| Compound | Space group | System | Theory | Remark | Result |
|---|---|---|---|---|---|
| gaseous TiH(NHMe)3⁻ | - | doublet, anion of: hydridotris(methylamido)titanium | ωB97X-D3(BJ) | - | Ti partial atomic charge (Hirshfeld) 0.28 e; Hirshfeld partial charge on the terminal hydrogen bound to the central titanium -0.27 e; least positive Hirshfeld charge on one methylamido ligand -0.34 e; most positive Hirshfeld charge on one methylamido ligand -0.32 e; Hirshfeld spin population ρ_spin(Ti) 0.91; Hirshfeld spin population of the monatomic H ligand on the central Ti 0.01 |
| (0001)-oriented 4H-SiC with hydrogen surface termination outside the reaction site | - | band of the bend of SiH bonded to three C (2 modes per cell) at the reacting site before the step Cl* + H* → HCl(g) (at two neighbouring top atoms (Si-Cl and Si-H)), 1.0 nm² cell | PBEsol | less sure, as it couples to atoms that were held | mean harmonic wavenumber weighted by IR intensity 739 cm^-1 |
| SiH2Cl* dissociation to SiHCl* + H* on Si-terminated PtSi(011) (cell axes ordered b < a < c) | - | - | optB88-vdW//rev-vdW-DF2 | not checked against measurements | reaction energy at infinite separation of the adsorbed species -0.27 eV |
| gaseous HfI | - | name: hafnium monoiodide | ωB97M-V//ωB97X-D3(BJ) | not checked against measurements; probably a little low, as the bonds to iodine come out too short | vertical electron affinity EA_v 0.63 eV; anion VDE 0.84 eV |
| gaseous GeMe3(OCH2CF3) | - | name: trimethyl(2,2,2-trifluoroethoxy)germane | ωB97M-V without VV10//ωB97X-D3(BJ) | not checked against measurements | electronic contribution to the mean static polarizability 14.6 Å3 |
| monoclinic Ga2O3 | - | germanium substituting for gallium complexed with carbon substituting for oxygen, charge -1, at a 4-fold site of O and a 4-fold site of Ga, Cs symmetry, local vibrational mode: the only one, mainly a stretch of Ge-C | RPBE at r2SCAN's lattice | its lab check passed, but had no case like this | wave number within the harmonic approximation 950 cm^-1 |
| Al3Ta | #139 | tantalum self-interstitial, D022 structure | r2SCAN | this method missed its lab check on diffusion in compounds; its lowest form is Ta on Al's site plus Al interstitial | saddle-point energy relative to the unreconstructed defect, along c 0.72 eV |
| a-Si3N4 surface at coverages of 4.3 nm⁻² for NH2 and 4.3 nm⁻² for NH | - | C atom (in C6H10; bonded to 3 H and C; one of 2 alike) of reacted 3-hexyne (inserted into a surface Si-N bond), coverage 0.86 per nm² | r2SCAN+rVV10 | one small patch, and a learned potential made the glass; the surface is metastable, as it has a lower form; other products may be lower | bond distance R(C–H) 1.09 angstrom; r(C-C) 1.53 angstrom; height z (z = 0 at the top heavy atom of the adsorbate-free surface) 0.8 angstrom |